Compound	Space group	Case	Functional	Seebeck coefficient α for a doping density of 1e+18/cm³ at 600 K [uV/K]	Seebeck coefficient α for a doping density of 1e+19/cm³ at 600 K [uV/K]	Seebeck coefficient α for a doping density of 1e+20/cm³ at 600 K [uV/K]	Seebeck coefficient α for a doping density of 1e+21/cm³ at 600 K [uV/K]
Ta<sub>2</sub>Li<sub>16</sub>ON<sub>8</sub>	R-3, rhombohedral	conduction-band electrons	r2SCAN with spin–orbit coupling	-655	-457	-262	-91